First-principles data

* diffusion of the pair of substitutional Mg and a vacancy on Al sites in bulk Al3Sc: DFT-PBEsol (remark: the same calculation in r2SCAN missed its lab check) migration barrier 1.02 eV
* diffusion of the pair of substitutional Si and a vacancy on Ta sites along the (11-22) twin boundary in WC-type TaN: DFT-PBEsol (remark: not checked against measurements) migration barrier (along [1-100]) 3.07 eV, migration barrier (along [11-2-3]) 2.62 eV
* diffusion of the interstitial O along the coincidence interface of Si-terminated NiSi2(111) with N-terminated TiN(111), surface cell ratio 7:12, misorientation 10.9°, ε1 = -2.8% and ε2 = -2.8% in TiN: DFT-r2SCAN (remark: this method missed its lab check; an idealized interface; some host atoms leave their sites in the lowest form) migration barrier (along [-101]) 1.76 eV, migration barrier (along [1-21]) 1.76 eV, migration barrier in the easiest direction minus the bulk's 0.80 eV, migration barrier in the easiest direction minus the bulk's, plus the segregation energy -0.96 eV
* V2N (P-31m), Na migration by the interstitial mechanism: optB86b-vdW on r2SCAN geometries (remark: not checked against measurements) migration barrier (within the (001) plane) 0.89 eV, migration barrier (in all three dimensions) 1.67 eV, solution energy at the highest saddle (against bulk Na) 7.91 eV
* diffusion of the pair of substitutional Ti and a vacancy on Ni sites along the (110) twin boundary in MnP-type NiSi: DFT-PBEsol (remark: not checked against measurements) migration barrier (along [001]) 2.35 eV, migration barrier (along [1-10]) 2.62 eV, migration barrier in the easiest direction minus the bulk's 0.03 eV, migration barrier in the easiest direction minus the bulk's, plus the segregation energy -1.21 eV
* titanium monosilicide (Pnma, No. 62), scandium diffusion by exchange with a vacancy, on the Ti site, paired with a V_Ti, axes b < c < a: optB86b-vdW on r2SCAN geometries (remark: not checked against measurements; activation energies built on it missed their lab check) migration barrier (along [010]) 3.11 eV, upper bound on the migration barrier (in all three dimensions) 3.56 eV, top of the highest hop in which the guest moves (above the lowest guest-vacancy pair) 3.06 eV
* hafnium nitride (Fm-3m, No. 225), Mg_i diffusion: DFT-r2SCAN (remark: not checked against measurements) migration barrier (in all three dimensions) 1.81 eV, solution energy at the highest saddle (against bulk Mg) 11.55 eV
* HfC (Fm-3m), Al migration by the interstitial mechanism: optB86b-vdW on r2SCAN geometries (remark: not checked against measurements) migration barrier (in all three dimensions) 2.11 eV, solution energy at the highest saddle (against bulk Al) 8.43 eV
* diffusion of the pair of substitutional Sn and a vacancy on Cu sites along the (112)[1-10] symmetric tilt grain boundary in θ-CuAl2: RPBE (remark: not checked against measurements; the defect's lowest form includes an antisite, and might come apart; a path might leave an antisite behind; a lower path may exist) migration barrier (along [1-10]) 1.90 eV, migration barrier (along [11-1]) 1.90 eV, migration barrier in the easiest direction minus the bulk's 0.73 eV, migration barrier in the easiest direction minus the bulk's, plus the segregation energy 0.13 eV
* palladium silicide (P-62m, No. 189), Pt_i diffusion: DFT-r2SCAN (remark: not checked against measurements; the whole cell distorts, so it may depend on the cell's size) migration barrier (in all three dimensions) 1.65 eV, solution energy at the highest saddle (against bulk Pt) 1.75 eV, migration barrier as a true interstitial, never resting on a host atom's site 2.27 eV
* trimolybdenum silicide (Pm-3n, No. 223), Au_i diffusion: RPBE on r2SCAN geometries (remark: not checked against measurements) migration barrier (in all three dimensions) 1.40 eV, solution energy at the highest saddle (against bulk Au) 8.29 eV
* diffusion of the interstitial O along the coincidence interface of RuAl(110) with Ta-terminated WC-type TaN(0001), surface cell ratio 6:10, misorientation 24.7°, ε1 = 1.6% and ε2 = -0.5% in TaN: DFT-r2SCAN (remark: this method missed its lab check; an idealized interface) migration barrier (along [001]) 1.76 eV, migration barrier (along [1-10]) 1.89 eV, migration barrier in the easiest direction minus the bulk's 0.16 eV, migration barrier in the easiest direction minus the bulk's, plus the segregation energy -1.54 eV
* NbSi2 (P6222), Cd migration by the vacancy mechanism, on Si's site, paired with a vacancy of Si: DFT-r2SCAN (remark: not checked against measurements; activation energies built on it missed their lab check) migration barrier (along [001]) 0.97 eV, upper bound on the migration barrier (in all three dimensions) 1.02 eV, top of the highest hop in which the guest moves (above the lowest guest-vacancy pair) 0.53 eV
* tantalum diboride (P6/mmm, No. 191), interstitial vanadium diffusion: optB86b-vdW on r2SCAN geometries (remark: not checked against measurements) migration barrier (within the (001) plane) 2.05 eV, migration barrier (in all three dimensions) 2.39 eV, solution energy at the highest saddle (against bulk V) 9.55 eV, energy of the true interstitial above the lowest form, where it takes a host atom's site 1.57 eV, migration barrier as a true interstitial, never resting on a host atom's site 0.48 eV
* IrAl (Pm-3m, No. 221), hafnium diffusion by exchange with a vacancy, substitutional on the Al site, paired with V_Al: DFT-r2SCAN (remark: not checked against measurements; the ideal crystal is unstable in this method; activation energies built on it missed their lab check) migration barrier (in all three dimensions) 3.65 eV, top of the highest hop in which the guest moves (above the lowest guest-vacancy pair) 3.65 eV
* diffusion of the pair of substitutional S and a vacancy on Si sites along the coincidence interface of tetragonal MoSi2(110) with N-terminated WC-type TaN(0001), surface cell ratio 4:9, misorientation 0.1°, ε1 = 2.8% and ε2 = 2.5% in TaN: DFT-PBEsol (remark: the same calculation in r2SCAN missed its lab check; an idealized interface) migration barrier (along [-111]) 2.20 eV, migration barrier (in the plane, perpendicular to [-111]) 2.20 eV, migration barrier in the easiest direction minus the bulk's 1.08 eV, migration barrier in the easiest direction minus the bulk's, plus the segregation energy -0.11 eV
* Ti2CN (I4_1/amd, No. 141), bismuth diffusion by exchange with a vacancy, ordered-alloy cell, substitutional defect at Ti as a complex with a Ti monovacancy: RPBE on r2SCAN geometries (remark: not checked against measurements; activation energies built on it missed their lab check) migration barrier (in all three dimensions) 3.94 eV
* nickel disilicide (Fm-3m, No. 225), Al_i diffusion: optB86b-vdW on r2SCAN geometries (remark: not checked against measurements) migration barrier (in all three dimensions) 1.36 eV, solution energy at the highest saddle (against bulk Al) 4.40 eV
* RhAl (Pm-3m), Ca migration by the vacancy mechanism, on Rh's site, paired with a vacancy of Rh: RPBE on r2SCAN geometries (remark: not checked against measurements; an upper bound; activation energies built on it missed their lab check) migration barrier (in all three dimensions) 3.22 eV, top of the highest hop in which the guest moves (above the lowest guest-vacancy pair) 1.73 eV
* ditantalum nitride (P-31m, No. 162), interstitial vanadium diffusion: RPBE on r2SCAN geometries (remark: not checked against measurements) migration barrier (within the (001) plane) 0.81 eV, migration barrier (in all three dimensions) 0.93 eV, solution energy at the highest saddle (against bulk V) 7.11 eV
* diffusion of the interstitial C along the coincidence interface of C54 TiSi2(001) with Ta-terminated WC-type TaN(0001), interface built from 7 and 19 surface cells respectively, rotated 4.2° relative to each other, TaN strain components -1.2% and -1.8%, shortest cell edge a and longest c: DFT-r2SCAN (remark: this method missed its lab check; an idealized interface; the host has moments that may be an artifact; not relaxed in its magnetic state) migration barrier (along [110]) 1.88 eV, migration barrier (in the plane, perpendicular to [110]) 1.88 eV, migration barrier in the easiest direction minus the bulk's 0.90 eV, migration barrier in the easiest direction minus the bulk's, plus the segregation energy -1.28 eV
* diffusion of the pair of substitutional Al and a vacancy on Si sites in bulk C11b MoSi2: RPBE (remark: not checked against measurements) migration barrier 0.56 eV
* Ti2AlN (P6_3/mmc, No. 194), Ge_i diffusion: DFT-r2SCAN (remark: not checked against measurements) migration barrier (within the (001) plane) 0.22 eV, upper bound on the migration barrier (in all three dimensions) 7.32 eV, solution energy at the highest saddle (against bulk Ge) 1.96 eV
* purple plague (Fm-3m, No. 225), lithium diffusion by exchange with a vacancy, substitutional on the Al site, paired with V_Al: optB86b-vdW on r2SCAN geometries (remark: not checked against measurements; activation energies built on it missed their lab check) migration barrier (in all three dimensions) 1.03 eV, top of the highest hop in which the guest moves (above the lowest guest-vacancy pair) 0.57 eV